First-principles data

freestanding (001)-oriented HfO₂ thin film 6 cation layers thick, cut from the ferroelectric orthorhombic Pca2_1 phase, c-axis polarization, 1×2 cell (52 Å²) containing 1 O vacancy and 2 Sc in place of Hf, the dopants in the outermost cation plane on the P− side, with 2 OH⁻ adsorbed on P+ and 2 H⁺ on P− / r2SCAN+rVV10 (remark: not checked against measurements) / average ECN of Sc: 4.85 / mean scandium bond length ⟨d⟩: 2.061 Å / average Bader charge on the scandium atoms: 2.08 e / nearest-neighbor Sc–Sc distance: 3.72 Å / separation of the closest Sc–V_O pair: 2.28 Å / average change in bond vectors far from the dopants: 0.01 Å